{"formula": "tetragonal Al2Ga2AsSb3", "sg": "#115", "xc": "PBE", "orientationally averaged effective hole mass (harmonic average) [m_0]": 0.072}
{"formula": "ordered Cd0.5Zn0.5Br2", "case": "isolated sheet", "xc": "PBE+D3", "remark": "doubtful", "orientationally averaged effective hole mass (harmonic average) [m_0]": 0.969}
{"formula": "monoclinic SnTi2Pb3O9", "sg": "#6", "xc": "LAK", "remark": "doubtful", "orientationally averaged effective hole mass (harmonic average) [m_0]": 0.684}
{"formula": "SrBiCuSe3", "sg": "Cmcm", "case": "on the lattice of SrBiCuS3", "xc": "PBE", "orientationally averaged effective hole mass (harmonic average) [m_0]": 0.326}
{"formula": "In3AlGa2P6", "sg": "P31m", "case": "+2% biaxial strain in the (0001) plane", "xc": "r2SCAN+D3(BJ)", "orientationally averaged effective hole mass (harmonic average) [m_0]": 0.274, "strain energy per atom [meV per atom]": 9.393, "mean in-plane stress σ_∥ (positive = tensile) [GPa]": 3.207}
{"formula": "orthorhombic Hf2SrPbO6", "sg": "#38", "xc": "r2SCAN", "orientationally averaged effective hole mass (harmonic average) [m_0]": 1.496}
{"formula": "tetragonal ordered Hg0.2Mg0.8Te", "sg": "#82", "xc": "PBE", "orientationally averaged effective hole mass (harmonic average) [m_0]": 0.360}
{"formula": "hexagonal antimony triiodide", "sg": "#173", "case": "uniaxially strained by -3.6% along [11-20], zero transverse strain", "xc": "r2SCAN+D3(BJ)", "orientationally averaged effective hole mass (harmonic average) [m_0]": 2.929, "strain energy per atom [meV per atom]": 3.545, "tension-positive uniaxial stress [GPa]": -0.757}
{"formula": "cubic BiTiBaNaO6", "sg": "#216", "xc": "revPBE", "remark": "doubtful", "orientationally averaged effective hole mass (harmonic average) [m_0]": 1.382}
{"formula": "orthorhombic SnHfO4", "sg": "#65", "case": "biaxial ε_∥ = +0.8%, (100) plane", "xc": "AM05", "orientationally averaged effective hole mass (harmonic average) [m_0]": 1.766, "strain energy per atom [meV per atom]": 2.542, "mean in-plane stress σ_∥ (positive = tensile) [GPa]": 3.974}
{"formula": "orthorhombic AlInPAs", "sg": "#25", "case": "under uniaxial strain of +1% in the [100] direction", "xc": "PBEsol", "orientationally averaged effective hole mass (harmonic average) [m_0]": 0.177, "strain energy per atom [meV per atom]": 0.689, "tension-positive uniaxial stress [GPa]": 0.933}
{"formula": "monoclinic Sn2PbBaO6", "sg": "#8", "xc": "r2SCAN", "remark": "doubtful", "orientationally averaged effective hole mass (harmonic average) [m_0]": 1.427}
{"formula": "HfTi3O8", "sg": "Cm", "xc": "GFN1-xTB (tight binding)", "remark": "doubtful", "orientationally averaged effective hole mass (harmonic average) [m_0]": 4.237}
{"formula": "SiO2", "sg": "Fd-3m", "case": "at 4.5 GPa", "xc": "MS2", "remark": "doubtful", "orientationally averaged effective hole mass (harmonic average) [m_0]": 1.549}
{"formula": "monoclinic silver phosphate", "sg": "#15", "case": "biaxial ε_∥ = +2%, (010) plane", "xc": "PBE", "orientationally averaged effective hole mass (harmonic average) [m_0]": 1.617, "strain energy per atom [meV per atom]": 1.956, "mean in-plane stress σ_∥ (positive = tensile) [GPa]": 1.184}
{"formula": "tetragonal zinc sulfate", "sg": "#82", "xc": "PBEsol", "remark": "doubtful", "orientationally averaged effective hole mass (harmonic average) [m_0]": 3.453}
{"formula": "monoclinic MoWS2Se2", "sg": "#6", "case": "under biaxial strain of +3% in the (001) plane, other dimensions fixed", "xc": "vdW-DF-cx", "orientationally averaged effective hole mass (harmonic average) [m_0]": 0.672}
{"formula": "cubic sodium manganese trifluoride", "sg": "#221", "xc": "PBE", "remark": "not the ground state; doubtful: the gap is so narrow that the bands may be inverted", "orientationally averaged effective hole mass (harmonic average) [m_0]": 1.211}
{"formula": "orthorhombic Al3PAs2", "sg": "#44", "xc": "revPBE", "orientationally averaged effective hole mass (harmonic average) [m_0]": 0.263}
{"formula": "rhombohedral TiCs4GeCl12", "sg": "#166", "xc": "PBEsol", "remark": "doubtful", "orientationally averaged effective hole mass (harmonic average) [m_0]": 1.953}
{"formula": "HfSiO4", "sg": "I-4m2", "xc": "mBJ", "orientationally averaged effective hole mass (harmonic average) [m_0]": 3.284}
{"formula": "Al3As2Sb", "sg": "P3m1", "case": "+1.5% biaxial strain in the (10-10) plane, other dimensions held", "xc": "r2SCAN", "orientationally averaged effective hole mass (harmonic average) [m_0]": 0.250, "strain energy per atom [meV per atom]": 5.627, "mean in-plane stress σ_∥ (positive = tensile) [GPa]": 2.328}
{"formula": "monoclinic scandium niobate", "sg": "#4", "case": "cell parameters taken from AlNbO4", "xc": "PBEsol+U", "orientationally averaged effective hole mass (harmonic average) [m_0]": 1.588}
{"formula": "orthorhombic ordered W0.75Mo0.25Se2", "sg": "#44", "case": "biaxial ε_∥ = +0.5%, (001) plane", "xc": "PBE+D3(BJ)", "orientationally averaged effective hole mass (harmonic average) [m_0]": 0.872, "strain energy per atom [meV per atom]": 0.349, "mean in-plane stress σ_∥ (positive = tensile) [GPa]": 0.669}